Calculated properties

MnNi7 [P4/mmm] by DFT (r2SCAN) => bulk modulus 202 GPa
hexagonal Zr₆FeTe₂ [P6̄2m, #189] by DFT (r2SCAN) => bulk modulus 115 GPa
hexagonal La₃MgBi₅ [P6₃/mcm, #193] by DFT (PBEsol) => bulk modulus 56 GPa
YTa3N6 [P21/m] by DFT (r2SCAN) => bulk modulus 244 GPa
trigonal RbPr₂Te₃ [P3̄m1, #164] by r2SCAN+rVV10 => bulk modulus 37 GPa
InWO4 [P-1] by r2SCAN+rVV10 => bulk modulus 193 GPa
Hf2In [I4/mcm] by r2SCAN+rVV10 => bulk modulus 115 GPa
tetragonal Cs₄ZrTe₄ [P4₂/nmc, #137] by r2SCAN+rVV10 => bulk modulus 14 GPa